Within WC, InAu$_{6}$Sb (No. 139) is found to have a lowest optical phonon frequency at Γ (imaginary shown as negative) of 29.47 cm⁻¹.
Within rev-vdW-DF2, Ga$_{2}$TeSe (No. 186) (+1.6% biaxial strain in the (0001) plane, other dimensions held) is found to have a lowest optical phonon frequency at Γ (imaginary shown as negative) of 20.73 cm⁻¹.
Within GGA-PBEsol, InPd$_{2}$Zn (No. 123) is found to have a lowest optical phonon frequency at Γ (imaginary shown as negative) of 99.08 cm⁻¹.
Within PET-OMat-S (machine-learned potential), Ni$_{4}$PtPdMn$_{4}$ (No. 83) is found to have a lowest optical phonon frequency at Γ (imaginary shown as negative) of 112.3 cm⁻¹.